Simulation summary

Within hybrid DFT (HSE06), Cd at the Sn position (CdSn) in tetragonal rutile stannic oxide (charge 0, spin 1, about D2h symmetry, nucleus: Sn with 6 O at 2.06 Å, 3.72 Å from the atom with the most spin, mean of 4 alike) (remark: the isotropic part lacks core polarization) is found to have an isotropic ¹¹⁹Sn hyperfine coupling constant A_iso of 9.29 MHz and a ¹¹⁹Sn dipolar hyperfine coupling T (A∥ = a_iso + 2T) of -0.25 MHz.

S on O's site next to Sn on Hf's site in monoclinic HfO2 in P21/c (charge -1, spin 1/2, on the O site with 3 Hf at a mean 2.08 Å, about C1 symmetry, nucleus: Sn with 4 O at 2.04 to 2.27 Å and 1 S at 2.38 Å, part of the defect and with the most spin) was studied in hybrid DFT (HSE06) (remark: this charge is never the stable one; the isotropic part lacks core polarization), where its isotropic ¹¹⁹Sn hyperfine coupling constant A_iso equals -21663 MHz and its ¹¹⁹Sn dipolar hyperfine coupling T (A∥ = a_iso + 2T) equals -70.5 MHz.